Computed values

According to BEEF-vdW on rev-vdW-DF2 geometries, an ordered monolayer of the alkyne C10H18 (R-C≡CH → RCC* + ½ H2, R = octyl) on bare Ni(111) (4.81 molecules per nm², 1 per cell) (remark: not checked against measurements) has a SAM formation energy per molecule vs the unfunctionalized surface and gas-phase precursor (negative if exothermic) of -1.74 eV and a work function of the bare surface of 5.27 eV. At the r²SCAN+rVV10 on rev-vdW-DF2 geometries level, an ordered monolayer of the carboxylic acid C12H24O2 (R-COOH → RCOO* + H*, R = undecyl, H* on a surface anion) on clean rutile SnO₂ (110) surface (packing density 4.66 molecules/nm², 2 per supercell) (remark: not checked against measurements; sensitive to the slab's thickness; not every molecule is bonded to the surface; protons moved, so the layer isn't quite the equation's product) shows a SAM formation energy per molecule vs the unfunctionalized surface and gas-phase precursor (negative if exothermic) of -2.87 eV. At the optB88-vdW on rev-vdW-DF2 geometries level, an ordered monolayer of the carboxylic acid C9H18O2 (R-COOH → RCOO* + H*, R = octyl, H* on a surface anion) on bare monoclinic ZrO2(001) (3.73 molecules per nm², 1 per cell) (remark: not checked against measurements; the surface may rebuild to a lower form; includes a rearrangement of the surface) shows a SAM formation energy per molecule vs the unfunctionalized surface and gas-phase precursor (negative if exothermic) of -3.20 eV.